Computed values

cluster of 5 Co atoms on TiN(111) where the next N layer is replaced in full by NH, lowest-lying isomer found, unreacted with the support by r2SCAN+rVV10 (remark: this method missed its lab check; rests on an intact structure that is metastable against reacting with the surface; an idealized termination) -> E_b/n relative to isolated adatoms (positive = attractive) 0.00 eV, dissociation energy for loss of one atom as an isolated adatom -0.80 eV, energy released per atom on forming the adsorbed cluster from free gas-phase atoms (positive if exothermic) 3.03 eV, energy required to break up into separate 3- and 2-atom clusters on the surface -1.17 eV
a 2-atom Ir cluster on Si(100)-(2×1), with one H on each dimer atom, lowest form found, including any reaction with the surface by PBEsol (remark: the same calculation in r2SCAN+rVV10 missed its lab check; it reacts with the surface, and a lower structure may well be missing) -> E_b/n relative to isolated adatoms (positive = attractive) 0.34 eV, per-atom energy with the bulk metal as zero 1.32 eV, energy released per atom on forming the adsorbed cluster from free gas-phase atoms (positive if exothermic) 7.06 eV